Calculated properties

| Formula | Space group | Case | Theory | Electron affinity (EA) [eV] |
|---|---|---|---|---|
| Al1 In1 P2 | No. 115 | (100) facet, film thickness 6.0 Å | HSE06@PBE | 4.62 |
| In1 S2 Se2 Ta1 | No. 14 | (001) facet, film thickness 9.5 Å | rev-vdW-DF2 | 4.75 |